Calculated properties

Task: estimate the r2SCAN+U result for TaVO4 in P2/c (at 300 K).
Answer: ω at 50% κ_ph accumulation 69 cm^-1 and ω at 90% κ_ph accumulation 245 cm^-1